Simulation summary

r2SCAN gives a neutral Cu interstitial in Hf3N4 [I-43d] (28-atom cell, N-rich) an E_f of 2.65 eV.
r2SCAN+rVV10 predicts that neutral antisite P on the In sublattice in InBP2 [R3m, rhombohedral] (28-atom cell, from the pure elements) has an E_f of -0.23 eV.
MACE-MPA-0 (machine-learned potential) predicts that a neutral missing O atom (site 2 of 2) in YLuO3 [R32, rhombohedral] (30-atom cell, from the pure elements) has an E_f of 6.51 eV.
PBEsol predicts that a neutral S vacancy in a sheet of AsSbSTe2 (under +1.5% of biaxial strain in its plane, 35-atom cell, from the pure elements) has an E_f of 1.16 eV.
PET-OMat-S (machine-learned potential) predicts that neutral antisite Ge on the C sublattice (site 5 of 5) in ordered Ge0.2Si0.8C [Cm, monoclinic] (30-atom cell, from the pure elements) has an E_f of 3.91 eV.
PBEsol gives a neutral C vacancy (site 2 of 3) in Ti3W3C5 [Cm] (33-atom cell, from the pure elements) an E_f of 1.06 eV.
PBEsol predicts that a neutral missing Ni atom in TiNiGe [Pnma, orthorhombic] (24-atom cell, from the pure elements) has an E_f of 1.79 eV.
PET-OMat-S (machine-learned potential) predicts that a neutral missing S atom (site 5 of 6) in TaMo3S6Se2 [Pm, monoclinic] (24-atom cell, from the pure elements) (remark: doubtful: it includes the strain energy of another functional's geometry) has an E_f of 2.98 eV.
PBE predicts that neutral antisite S on the Te sublattice in ordered Sn0.5Ge0.5S0.5Te0.5 [R3m, rhombohedral] (28-atom cell, from the pure elements) has an E_f of -0.20 eV.
MACE-MPA-0 (machine-learned potential) predicts that a neutral Se-on-S antisite in Zn4SeS3 [P-43m] (32-atom cell, from the pure elements) has an E_f of 0.22 eV.
r2SCAN+rVV10 gives a neutral missing C atom in TiVCN [R3m, rhombohedral] (28-atom cell, from the pure elements) (remark: doubtful: it includes the strain energy of another functional's geometry) an E_f of 0.81 eV.
r2SCAN gives a neutral Ge vacancy (site 2 of 3) in Ge3Si3N8 [Pm] (28-atom cell, from the pure elements) an E_f of 9.04 eV.